CTe2 (space group Pa-3), at 2 GPa by PET-MAD-S 1.6 (machine-learned potential) (remark: doubtful: it includes the strain energy of another functional's geometry) -> enthalpy relative to the P42/mnm phase -24.31 meV per atom
CSe2 (space group P42/mnm), at 4 GPa, started as P41212 by r2SCAN+rVV10 -> enthalpy relative to the P42/mnm phase 2.31 meV per atom
CS2 (space group Pbcn), at 1.5 GPa by rVV10 -> enthalpy relative to the P42/mnm phase -11.25 meV per atom
S (space group P4_12_12), at 4 GPa by RPA@r2SCAN -> enthalpy relative to the P42/mnm phase 58.24 meV per atom